Simulation summary

HSE gives Cl on O's site next to interstitial F in monoclinic ZrO2 (P21/c) (remark: F_i(+1) can rearrange into a lower defect; F_i can rearrange into a lower defect) a complex binding energy (isolated defects minus complex) for Cl_O^{+} + F_i^{+} → (Cl_O-F_i)^{2+} of 1.94 eV.